{"compound": "wurtzite AlN", "space_group": "P63mc", "system": "Zn on Al's site, charge 0, spin 1/2, about C3v symmetry, nucleus: Al with 4 N at 1.89 to 1.90 Å, 4.91 Å from the atom with the most spin, mean of 3 alike", "method": "HSE06", "remark": "the isotropic part lacks core polarization", "²⁷Al isotropic hyperfine coupling constant [MHz]": 0.83, "²⁷Al anisotropic hyperfine constant b (A∥ = a + 2b) [MHz]": 1.02}
{"compound": "ZrHfO4", "space_group": "Pc, no. 7", "system": "W–Al complex (W_Hf–Al_Zr), polar orthorhombic phase, Hf and Zr in alternate (001) planes, charge 0, spin 1/2, about C1 symmetry, nucleus: Al with 5 O at 1.81 to 2.06 Å, part of the defect, 3.86 Å from the atom with the most spin", "method": "r2SCAN on HSE06 geometries", "remark": "the isotropic part lacks core polarization", "²⁷Al isotropic hyperfine coupling constant [MHz]": 0.31, "²⁷Al anisotropic hyperfine constant b (A∥ = a + 2b) [MHz]": 0.33}